DFT results

1. PdGe64 in #166, nitrogen at an interstitial site (N_i): a hydrogen-like model (on r2SCAN's band mass) (remark: a hydrogen-like estimate) acceptor ionization energy 0.02 eV, deepest defect energy level (above the VBM or below the CBM, whichever is closer) 0.02 eV